Simulation summary

r2SCAN ΔSCF on r2SCAN+rVV10 geometries predicts that an F atom (bonded to C, and to Ru of the surface) of intact adsorbed CH3F on Ru(0001) with one hcp-bound O atom per four top-layer Ru atoms (2×2 periodicity) (adsorbed at an areal density of 0.99/nm²) (remark: not checked against measurements) has a F 1s binding energy shift relative to F bonded to C in gas-phase CH$_3$F (work function of the adsorbate-free surface added) of -1.10 eV, a F 1s BE shift, initial-state part (adsorbate-free surface WF added, reference: F bonded to C in gas-phase CH$_3$F) of 1.99 eV and a F 1s BE shift due to final-state effects, referenced to F bound to C in CH$_3$F vapor (WF of the adsorbate-free surface added to the BE) of -3.09 eV.
r2SCAN ΔSCF on r2SCAN+rVV10 geometries gives an F atom (bonded to Hf of the surface; accepting an H bond from O) of reacted F2 (split into 2 × F (on Hf)) on hydroxylated (001) face of monoclinic-phase HfO$_2$ bearing 7.6 bridging OH groups per square nanometer (adsorbed at an areal density of 0.95/nm²) (remark: not checked against measurements; other products may be lower) a F 1s binding energy shift relative to F bonded to F in gas-phase F$_2$ of -7.43 eV, a F 1s initial-state shift vs F bound to F in gaseous F$_2$ of -4.54 eV and a core-hole relaxation part of ΔE$_B$(F 1s) w.r.t. F bound to a neighbouring F in gas-phase F$_2$ of -2.89 eV.